Computed values

* PtLi2 (P6/mmm, No. 191): r2SCAN meta-GGA theoretical fundamental gap including spin–orbit effects 0.00 eV
* CrNiMg30O32 (P4/mmm, No. 123): HSE06 hybrid DFT size of the largest magnetic moment inside any chromium atomic sphere 3.18 Bohr magnetons, size of the largest magnetic moment inside any nickel atomic sphere 1.71 Bohr magnetons